Computed values

Compound & Symmetry & Case & Functional & Remark & Result \\
\hline
4H-SiC & - & C interstitial, net magnetization 0 μB (q = +2), 1 μB (q = +1) & r2SCAN meta-GGA & such values missed their lab check & emission width at 0 K (electron capture at charge +2) 0.39 eV \\
180° DW on (11-20) in wurtzite-type Al0.583Mg0.208Ti0.208N & - & armchair IDB, one randomly generated alloy supercell, N = 240 sites & r²SCAN+rVV10 & not checked against measurements & wall energy 228 mJ/m²; mean barrier for the wall to move one step, held flat 204 mJ/m² \\
amorphous Ga-Zn oxide (Ga:Zn = 1:2) & - & Zn atom (bonded to 4 O at 1.95 to 2.02 Å), defect-free, quenched sample 2 & LAK on r²SCAN geometries & such values missed their lab check; a learned potential made the glass & quadrupole coupling C_Q of ⁶⁷Zn 7.2 MHz \\
HfN & #225 & bound O–vacancy pair, with the vacancy on the N site, & r²SCAN+rVV10 on rescaled r²SCAN geometries & not checked against measurements & log10 of the vacancies per host atom needed to trap half of the O (100 °C) -48.9; log10 of the vacancies per host atom needed to trap half of the O (400 °C) -27.4; log10 of the vacancies per host atom needed to trap half of the O (800 °C) -17.5 \\
unsupported (211) nanosheet comprising 5 cationic layers of antipolar Pbca-HfO2 & - & indices based on a 10.0 × 5.2 × 5.0 Å unit cell, -3% in-plane biaxial strain, no adsorbates & LDA on r²SCAN+rVV10 geometries & not checked against measurements & surface energy (mean of both faces, relative to the equally strained crystal) 1.39 J/m2; energy relative to the bulk monoclinic (P21/c) phase without strain 438.9 meV per cation; energy of the equally strained crystal that it was cut from relative to the bulk monoclinic (P21/c) phase without strain 74.8 meV per cation; magnitude of the difference between its faces' vacuum levels 0.00 eV \\
clean Ru(0001) surface after uptake of 5.3 Cl atoms/nm² & - & removal of one surface atom as RuCl3(g), surface area of 0.76 nm² per cell & rev-vdW-DF2//r²SCAN+rVV10 & not checked against measurements; an upper bound & removal energy (at the easiest site found, with any ligands taken from the surface) 9.50 eV \\
AlF* dissociation to Al* and F* on the Rh(211) surface & - & - & r²SCAN+rVV10//rev-vdW-DF2 & this method puts whole depositions too far uphill; the slab's lower magnetic state isn't used & reaction energy (each species adsorbed separately) 1.23 eV \\
hydroxylated α-cristobalite SiO2(101) (single silanols, 4.9 OH/nm²) & - & N atom (in C6H19N3OTa; bonded to 2 C and Ta; N-C 1.46 Å, N-Ta 1.98 Å; one of 2 alike) of the adsorbed product of the step O-Ta(NMe2)4* + H2O → O-Ta(NMe2)3(OH)* + HNMe2 (earlier: Ta(NMe2)5 binds at O-H and loses NMe2 as HNMe2), at a coverage of 0.61/nm² & r²SCAN ΔSCF on r²SCAN+rVV10 geometries & its lab check passed, but had no case like this; the product may have lower forms & core-level N 1s binding energy (from the vacuum level of the adsorbate-free surface, calibrated to one measured line) 404.03 eV \\
amorphous multicomponent oxide with In, Ga and Zn cations in a mole ratio of 1:1:2 & - & O atom (bonded to 2 In and 1 Ga at 1.88 to 2.19 Å), quenched structure 2, no defects & LAK on r²SCAN geometries & such values missed their lab check; a learned potential made the glass & quadrupole coupling C_Q of ¹⁷O 4.22 MHz \\
InGaZnO4 quenched into the amorphous state at 270 K ps⁻¹ & - & O atom (bonded to 3 In and 1 Ga; 3.61 Å from the defect) at an O vacancy (charge 0; the missing O was bonded to 1 In, 1 Ga and 2 Zn; nearest metals Ga at 1.5 Å, In at 1.9 Å, Zn at 2.2 Å, Zn at 2.5 Å and In at 3.5 Å) & r2SCAN meta-GGA & not checked against measurements; a learned potential made the glass; with the core hole its sign may differ & initial-state O 1s binding-energy shift (relative to its element's mean in the defect-free film) 0.15 eV; initial-state O 1s binding-energy shift (relative to the same atom without the defect) -0.06 eV \\
Si dangling bond with three Si back-bonds in the near-interface region of Si(001) covered by SiO2 & - & 0.7 Å into the Si from interface 2, total charge +1, reaction: Si-H + H in a bond of the channel → bare Si + H2 & r2SCAN meta-GGA & one path at one site in one model; the reactants have a lower arrangement; the same calculation in HSE06 missed its lab check & energy of the initial state relative to the neutral dangling bond alone, H2 in the gas and a hole at the valence edge of Si 0.04 eV \\
Sn-doped Ge (Fd-3m, 6.8×10²⁰ cm⁻³, 1.56 at.% substitutional Sn) & - & neutral dopants on a regular lattice, r2SCAN cell of the dopant-free crystal, SOC off, L valley used for the CBM & LAK on r²SCAN geometries & not checked against measurements & dopant scattering potential for electrons (rms matrix element times cell volume, between states 0.96 Å⁻¹ apart and 0.02 eV from the band edge) 58 eV Å³ \\
gaseous Mg(OH)(OMe)⁻ & - & doublet, anion of: hydroxo(methoxo)magnesium & ωB97X-D3(BJ) & - & zero-point energy 1.430 eV; lowest harmonic wavenumber 62 cm-1; highest harmonic wavenumber 3932 cm-1 \\
CH3C(ads) → CH2C(ads) + H(ads) on Si-terminated TaSi2(10-12) & - & - & harmonic transition-state theory on optB88-vdW//rev-vdW-DF2 & the same calculation in rev-vdW-DF2 missed its lab check on barriers & log10 of the forward rate constant in s⁻¹ (200 °C) 4.8; log10 of the forward rate constant in s⁻¹ (300 °C) 6.2; log10 of the forward rate constant in s⁻¹ (400 °C) 7.2; log10 of the backward rate constant in s⁻¹ (300 °C, per site at unit coverages) 7.2 \\
CH3CH2CH3* dissociation into CH3CH2CH2* and H* on the Si-terminated C49-TiSi2(021) surface (a < c < b) & - & - & harmonic transition-state theory on rev-vdW-DF2 & this method missed its lab check on barriers & log10 of the forward rate constant in s⁻¹ (200 °C) -2.8; log10 of the forward rate constant in s⁻¹ (300 °C) -0.2; log10 of the forward rate constant in s⁻¹ (400 °C) 1.6; log10 of the backward rate constant in s⁻¹ (300 °C, per site at unit coverages) -4.1; log10 of the reaction probability per collision from the gas (300 °C) -12.9 \\
N–Cs pair (neutral atoms, isolated) & - & sign convention: + for a positive Cs end, state: lowest found & scalar-relativistic r²SCAN & - & dipole moment (1.1 Å apart) 2.03 D; dipole moment (1.2 Å apart) 2.89 D; dipole moment (1.3 Å apart) 3.56 D; dipole moment (1.4 Å apart) 4.05 D; dipole moment (1.5 Å apart) 4.47 D; dipole moment (1.6 Å apart) 4.85 D \\
benzaldehyde adsorbed on Si(100)-(2×1), with one Cl on each dimer atom & - & coverage 0.85 per nm², reacted: its O on 1 Si, 1 of its C on 1 Si, inserted into a surface bond, and in the surface 1 Si-Si bond opened & r²SCAN+rVV10 & not checked against measurements; other products may be lower & reactive adsorption energy from the gas (negative if exothermic) -0.97 eV \\
Nb & Im-3m & Ti on Nb's site & RPBE + defect scattering theory & - & residual resistivity in the dilute limit 1.00 μΩ cm per at.% \\
gas-phase reaction Hf(NEt2)4 + H2S → Hf(NEt2)3(SH) + HNEt2 & - & - & r²SCAN-D4//PBE0-D3(BJ) & not checked against measurements & reaction enthalpy at 298 K -51.9 kJ/mol \\
short-circuited Cu/o-Hf0.5Zr0.5O2/Cu heterostructure (polar Pca2_1 phase, all layers (111)-oriented) & - & 6 cation planes thick, ordered alloy, fcc Cu strained to fit the film, abrupt single-domain model, polarization counted from cubic fluorite, at the interface that the polarization points toward & r²SCAN+rVV10 & not checked against measurements; the electrode is strained by up to 5.7% & areal density of contacts from the film's Zr to the electrode's Cu 15.5 per nm²; shortest length of contacts from the film's Zr to the electrode's Cu 2.99 Å; mean length of contacts from the film's Zr to the electrode's Cu 3.20 Å \\
Mo(110) surface, no adsorbates or surface termination groups & - & reaction Me* + H* → CH4 (ligand's removal by adsorbed hydrogen; following CH4 → Me* + H*), A = 1.12 nm² per surface cell & RPBE//r²SCAN+rVV10 & not checked against measurements & reaction energy (to the separated products) 0.24 eV; reaction energy (to the adsorbed products, before desorption) 0.47 eV; desorption energy of the gaseous product -0.23 eV \\
defect complex V_O + 2 H near the heterointerface of an amorphous HfO2 film on amorphous InGa3Zn2O8 & - & d_int = 1.4 Å (in a-InGa3Zn2O8, from interface #1) & HISS & one site in one model; shallow levels aren't counted; the passivant doesn't stay bonded at the defect; includes a wider rearrangement of the stack & stable charge with the Fermi level at the VBM of amorphous InGa3Zn2O8 4 e; stable charge with the Fermi level at the CBM of amorphous InGa3Zn2O8 2 e \\
Pbcn-phase HfO2 with Y and Ta substituting 12.5% and 12.5% of the cations, respectively & - & σ = 0, single SQS configuration, Hf24Y4Ta4O64 & r²SCAN+rVV10 & - & mean Bader charge of Y 2.26 e; mean Bader charge of Hf 2.74 e; mean Bader charge of Ta 3.05 e; mean Bader charge of O -1.36 e \\
intermediate complex on the reactant side of the transition state for the gas-phase insertion WCl5 + SiCl2 → W(SiCl3)Cl4 & - & spin doublet & PBE0-D3(BJ)//ωB97X-D3(BJ) & not checked against measurements; strong spin-orbit coupling is left out & enthalpy at 298 K relative to the separated reactants -64.7 kJ/mol \\